Simulation summary

| Crystal | Space group | System | Functional | Remark | Binding energy (of the most stable configuration found, positive if they attract) [eV] |
|---|---|---|---|---|---|
| Mo | Im-3m | pair of substitutional Al and Cl atoms on the Mo sublattice, 108-site supercell | r2SCAN meta-GGA | this method missed its lab check on indium's pairs in Cu and Ag; may not be converged with the k-mesh | 0.027 |